When tetragonal Ni3Co in No. 139 is calculated with r2SCAN+rVV10, the DOS within ~0.2 eV of EF is 1.137 states/eV per atom, the ⟨vF⟩ is 2.866 10⁵ m/s, the spin polarization near EF is -75.95 % and the largest local spin magnetic moment μ_spin is 1.950 μ_B. Measurements on Ni3Co (Fm-3m) find an ordered moment of 1.9 μB (for Co, neutron diffraction).

We ran GGA-PBEsol on epsilon-FeSi in P213 (+1% biaxial strain in the (001) plane) and found that its volume is 10.8 Å³/atom.

We ran G0W0+BSE on rhombohedral Y2CdSiO6 in No. 148 and found that its refractive index at 589 nm including excitonic effects is 2.128.

We ran GGA-PBEsol on orthorhombic Mg5SSe4 in No. 71 (+3.6% uniaxial strain along [010]) and found that its minimum optical phonon frequency ω_min at the Γ point (imaginary modes negative) is 42.68 cm^-1.

We ran GGA-PBEsol on hexagonal Cd3SeC3 in No. 187 (on the lattice of Ca3SeC3) and found that its DOS within ~0.2 eV of EF is 0.431 states/eV per atom.

We ran r²SCAN on cubic Cu3Pt in No. 221 and found that its volume is 12.5 Å³/atom.

We ran GGA-PBEsol on trigonal MgBe5S4Te2 in No. 156 and found that its average electron effective mass is 0.61 m₀.

When Sc2Ni2Te in P-6m2 (on the lattice of Y2Ni2Te) is calculated with HSE12s, the theoretical Eg is 0.00 eV.